Computed values

Q: What does r2SCAN+U give for monoclinic MnTiO4 (P2/c, monoclinic)?
A: The elastic shear modulus is 120 GPa, the elastic modulus (E) is 307 GPa, the Poisson ratio (ν) is 0.28, the theoretical density is 4.75 g/cm3, the B is 227 GPa and the universal elastic anisotropy (AU) is 0.35.